Calculated properties

| crystal | case | functional | remark | share of the named motion in the band [%] |
|---|---|---|---|---|
| clean p(2×2)-reconstructed Si(100) surface with asymmetric dimers | band of the Mo-Cl stretch of Cl bonded to Mo (mixed with the motion of the slab's own bonds; one mode per cell) at the reacting site after the step MoO2Cl2 → MoO2Cl* + Cl*, cell covering 1.2 square nanometres | r²SCAN+rVV10 | the product may have lower forms; less sure, as it couples to atoms that were held | 46 |
| bare (111)-oriented Cu | band of the bend of CH bonded to two C (mixed with the C-C stretch of CH bonded to two C; bend of CH bonded to two C and Cu; the 4th highest in wavenumber of 8 such; one mode per cell) at the reacting site after the step aniline → NHPh* + H* (aniline dissociates at a bond to H), cell covering 0.9 square nanometres | r²SCAN+rVV10 | the product may have lower forms | 37 |
| OH-covered monoclinic HfO<sub>2</sub>(-111) (2.3 terminal OH nm⁻², 2.3 bridging OH nm⁻²) | band of the bend of OH bonded to Hf (mixed with the torsion of OH bonded to Hf; the lower in wavenumber of 2 such; one mode per cell) at the reacting site after the step Mo(CO)6 → Mo(CO)5* + CO, cell covering 1.3 square nanometres | r²SCAN+rVV10 | the product may have lower forms; less sure, as it couples to atoms that were held | 74 |
| SiO<sub>2</sub>(101) (α-cristobalite, 4.9 single silanols/nm²) | band of the symmetric Hf-C stretch of CH bonded to two C and Hf (mixed with the skeletal bend at N bonded to two C and Hf; skeletal bend at HfH bonded to five C, N and O; 2 modes per cell) at the reacting site after the step O-Hf(C5H5)(NMe2)2* → O-HfH(C5H5)(NMe2)* + MeN=CH2 (earlier: HfCp(NMe2)3 binds at O-H and loses NMe2 as HNMe2), cell covering 1.6 square nanometres | r²SCAN+rVV10 | the product may have lower forms; less sure, as it couples to atoms that were held | 38 |
| hydroxylated α-Al<sub>2</sub>O<sub>3</sub>(0001) (15.3 bridging OH/nm²) | band of the bend of OH bonded to two Al (mixed with the bend of OH bonded to two Al and Hf; the highest in wavenumber of 4 such; one mode per cell) at the reacting site after the step O-H* + Hf(MeCp)2Me(OMe) → O-Hf(MeCp)2(OMe)* + CH4, cell covering 1.4 square nanometres | r²SCAN+rVV10 | the product may have lower forms | 70 |
| bare (0001)-oriented Co | band of the rock of CH3 bonded to C (mixed with the C-C stretch of CH3 bonded to C; one mode per cell) at the reacting site after the step EtSH → SEt* + H* (EtSH dissociates at a bond to H), cell covering 0.8 square nanometres | r²SCAN+rVV10 | the product may have lower forms | 57 |
| hydroxylated hexagonal La<sub>2</sub>O<sub>3</sub>(0001) at a coverage of 10.0 OH per nm² | band of the bend of OH bonded to two La (mixed with the bend of OH bonded to three La; the lower in wavenumber of 2 such; one mode per cell), cell covering 1.2 square nanometres | r²SCAN+rVV10 | one of several forms of this termination | 76 |
| AlN(0001) with 0.75 ML OH and 0.25 ML H<sub>2</sub>O on the top-layer Al atoms | band of the rock of OH2 bonded to Al (3 modes per cell), cell covering 1.0 square nanometres | r²SCAN+rVV10 | the slab has an unscreened polarization field; noisy force constants | 75 |